formula	space group	system	functional	remark	result
the reaction AlF* → Al* + F* on Mo(111)	-	-	harmonic transition-state theory on r2SCAN+rVV10//rev-vdW-DF2	the same calculation in rev-vdW-DF2 missed its lab check on barriers	log10 of the forward rate constant in s⁻¹ (200 °C) 7.9; log10 of the forward rate constant in s⁻¹ (300 °C) 8.7; log10 of the forward rate constant in s⁻¹ (400 °C) 9.3; log10 of the backward rate constant in s⁻¹ (300 °C, per site at unit coverages) 10.3; log10 of the reaction probability per collision from the gas (300 °C) 0.0
the gas-phase dissociation MnOBr2⁺ (rearranged) → MnOBr + Br⁺	-	-	ωB97M-V//ωB97X-D3(BJ)	not checked against measurements; spin-contaminated	dissociation energy at 0 K 4.04 eV
amorphous Ta2O5 with 4.7 OH per nm²	-	reaction C3H9Si* + H2O → C3H10OSi + H* at a full inhibitor layer of (dimethylamino)trimethylsilane (bound by SiMe3(NMe2) + H* → SiC3H9* + C2H7N; 3.9 per nm²), 1.27 nm² cell	ωB97M-V//r2SCAN+rVV10	r2SCAN+rVV10 missed its lab check on layers' densities and losses; one patch of a glass that a learned potential made; the slab has a lower form	reaction energy (from the separated reactants to the adsorbed products) -0.19 eV; reaction energy (from the separated reactants to the separated products) 0.81 eV; desorption energy of the gaseous product 1.00 eV
the gas-phase dissociation SbFCl2 → SbCl2 + F	-	-	PBE0-D3(BJ)//ωB97X-D3(BJ)	not checked against measurements	bond dissociation energy at 0 K 4.48 eV
C2H2(ads) on Rh(211)	-	-	r2SCAN+rVV10//rev-vdW-DF2	the same calculation in rev-vdW-DF2 missed its lab check on binding energies; the slab's lower magnetic state isn't used	harmonic free energy of adsorption at 10 Pa (200 °C) -2.24 eV; harmonic free energy of adsorption at 10 Pa (300 °C) -1.98 eV; harmonic free energy of adsorption at 10 Pa (400 °C) -1.73 eV
Cl⁻ formation from gaseous SiHCl3 by electron-induced ion-pair dissociation, leaving SiHCl2⁺	-	-	ωB97M-V//ωB97X-D3(BJ)	not checked against measurements	thermochemical threshold energy at 0 K 8.89 eV
heavily cerium-doped β-Ga2O3 (C2/m) with dopants occupying 8.33% of the gallium sites (3.2×10²¹ atoms/cm³)	-	periodic supercell, dopant charge state q = 0, site next to 6 O, undoped r2SCAN cell parameters, SOC not included	DFT (r2SCAN)	the same calculation in HSE06 missed its lab check; dopant states pin the Fermi level, so the carrier count is an estimate	computed change in the band gap on doping (between the host-like band edges) 0.357 eV
the reaction MoNF4* → MoNF3* + F* on Mo/N-terminated β-Mo2N(001)	-	-	rev-vdW-DF2	this method missed its lab check; the barrier may be too low, as DFT didn't follow the whole path	activation barrier from the adsorbed reactant 0.29 eV
gas-phase dissociative electron attachment e⁻ + SiH2(nBu) → SiH(nBu)⁻ + H	-	-	ωB97M-V//ωB97X-D3(BJ)	not checked against measurements	thermochemical threshold energy at 0 K 2.07 eV
PtAl	P2_13, cubic	freestanding 0.69 nm (110) film, 12 atomic planes, both surfaces truncated at the Al plane 0.65 Å above the next Al/Pt plane	PBEsol on rescaled r2SCAN geometries	this method missed its lab check on elements' work functions	work function 4.66 eV
the first transition state in the aqueous cleavage of the Si-N bond of Si(NH2)3-NHSiH3 (a cluster model of silicon nitride) by two HF	-	3 further explicit waters, etchant at 1 mol/L, its parts already together, associative path; at this point: Si-F forms	ωB97M-V/SMD//B3LYP-D4	-	Si-N Wiberg bond order (bond to the leaving group) 0.81; intrinsic atomic orbital charge on the central Si 1.76 e; intrinsic atomic orbital charge on the leaving N -1.18 e; Si-F Wiberg bond order (forming bond) 0.12
LuSi	Cmcm	0.2 at.% excess Si	PBEsol + transition-state theory with r2SCAN vibrations	the same calculation in r2SCAN missed its lab check on diffusion in compounds; a lower path may exist	Arrhenius activation energy at 300 °C of the net-transport (not tracer) diffusivity of Si (along a) 2.46 eV; log10 of the net-transport (not tracer) diffusivity of Si in cm²/s at 100 °C (along a) -39.4; log10 of the net-transport (not tracer) diffusivity of Si in cm²/s at 300 °C (along a) -27.8; log10 of the net-transport (not tracer) diffusivity of Si in cm²/s at 400 °C (along a) -24.6
clean Ru(0001) surface	-	(cyclopentadienyl)tris(dimethylamido)hafnium adsorbed on a full inhibitor layer of butylphosphonic acid (bound by BuPO3H2 → PC4H10O3* + ½ H2; 5.7 per nm²), less one molecule per cell,, 1.57 nm² periodic slab model	r2SCAN+rVV10	not checked against measurements; the reference layer relaxed to a lower form	molecular adsorption energy (negative if bound) -0.64 eV
organosilicate glass (SiCOH) with two methyl groups to three Si (modelled as Si27C18O45H54)	-	reaction Si-O + CH3OH → Si-OCH3 + H-O of one molecule with one Si-O bond, at one 1.63 Å bond picked for a low transition state, with the attacked Si bonded to 4 O, and the leaving O to 2 Si at an angle of 134° to the bond, at the transition state	r2SCAN+rVV10	the glass is a bond-switching model	Bader charge of the attacked Si 3.26 e; Bader charge of the leaving O -1.56 e; Bader charge of the molecule's O -1.32 e; Bader charge of the transferred H 0.66 e
layer of atomically adsorbed bromine on the (131) face of C54 TiSi2 terminated by Si and Ti (indexed with a < b < c)	-	periodic surface cell of 1.11 square nanometres	rev-vdW-DF2	not checked against measurements	mean formation energy per adsorbate (0.9 per nm², against Br2(g)) -2.53 eV; mean formation energy per adsorbate (1.8 per nm², against Br2(g)) -2.51 eV; mean formation energy per adsorbate (2.7 per nm², against Br2(g)) -2.50 eV; mean formation energy per adsorbate (4.5 per nm², against Br2(g)) -2.30 eV; mean formation energy per adsorbate (5.4 per nm², against Br2(g)) -2.25 eV; mean formation energy per adsorbate (7.2 per nm², against Br2(g)) -1.94 eV
the reaction Ru(C2H5)Cl(CO)3* → RuCl(CO)3* + C2H5* on Al-terminated RuAl(100)	-	-	rev-vdW-DF2	this method puts whole depositions too far uphill	reaction energy (each species adsorbed separately) -0.80 eV